DFT results

## In<sub>2</sub>Al (C2/c, no. 15)
DFT (r2SCAN) results
density of electronic states at ε<sub>F</sub>: 0.41 per eV per atom